First-principles data

Crystal & Space group & Method & Result \\
\hline
CdGa39N40 & I-4 & r2SCAN & crystallographic density D_x 6.14 g/cm^3; E_hull (compound itself excluded from the hull) 42 meV atom⁻¹; cohesive energy per atom 4.39 eV/atom; total density of states (TDOS) at E_F 0.14 per eV per atom \\
KHf2S4 & P21/m & r2SCAN & crystallographic density D_x 4.91 g/cm^3; cohesive energy per atom 5.46 eV/atom; total density of states (TDOS) at E_F 0.318 per eV per atom \\